Computed values

At the a mean-field microkinetic model on RPBE//rev-vdW-DF2 (worse than guessing on published processes) level, IrSi-on-IrSi(011) thermal ALD (Si termination, b < a < c, Ir(Me-amd)(CO)2 first, SiH3N(CH3)2 second) (doses: 10 Pa for 2 s then 100 Pa for 10 s, with 5 s purges, Me-amd: N,N'-dimethylacetamidinate) (remark: this model missed its lab check; growth from the precursor alone may be false; the precursor already loosens a ligand as it lands; the model has no sink for the precursor's carbon, so any that stays limits growth; no growth of IrSi, with solid Si3N4 favoured; that may be false, as this functional puts deposition too far uphill) shows a net areal density of Ir atoms added per cycle at 100 °C of 0.00 atoms/nm² and a net areal density of Si atoms added per cycle at 100 °C of 0.00 atoms/nm². At the a mean-field microkinetic model on rev-vdW-DF2 (worse than guessing on published processes) level, thermal ALD of Ir on Ir(111) from Ir(MeCp)(chd), then O3 (doses: 10 Pa for 2 s then 100 Pa for 10 s, with 5 s purges, chd: 1,3-cyclohexadiene) (remark: this model missed its lab check; the model has no sink for the precursor's carbon, so any that stays limits growth; saturation is unsure, as dense layers rebuild the surface; no growth of Ir, with solid IrO2 favoured; that may be false, as this functional puts deposition too far uphill) shows a net areal density of Ir atoms added per cycle at 100 °C of 0.00 atoms/nm².